Simulation summary

* amorphous form of InGaZnO$_{4}$, O atom (bonded to 1 Ga and 2 Zn; 2.77 Å from the defect) at an O vacancy holding one H (charge -1; as H on metal; the missing O was bonded to 1 In, 1 Ga and 2 Zn; nearest metals Zn at 1.9 Å, Zn at 2.1 Å, In at 2.7 Å, Ga at 2.7 Å and Zn at 3.1 Å): r²SCAN (remark: such values missed their lab check; a learned potential made the glass; metals trap two of the electrons, and in HSE06 such forms are almost never as stable as charge +1) ¹⁷O quadrupole coupling constant (C_Q) 4.56 MHz, η (EFG) 0.64
* CuAl2 in I4/mcm, Sn on Cu's site: r²SCAN relaxation volume V$_{rel}$ calculated with a supercell of 192 lattice sites 21.0 Å^3, shortest defect–Cu distance 2.47 angstrom
* gas-phase dissociation InMeBr2⁺ → InBr2⁺ + CH3: ωB97M-V//ωB97X-D3(BJ) (remark: not checked against measurements) energy of dissociation at 0 K 0.89 eV
* isolated Ag⁰–Tl⁰ atom pair, head-on approach along the lowest potential curve found, at the stated c.m. energy: scalar-relativistic MP2 (remark: not checked against measurements; lacks spin-orbit coupling, which matters here) r$_{min}$ at 1 eV 2.060 angstrom, r$_{min}$ at 3 eV 1.957 angstrom, r$_{min}$ at 10 eV 1.770 angstrom, r$_{min}$ at 30 eV 1.549 angstrom, r$_{min}$ at 100 eV 1.275 angstrom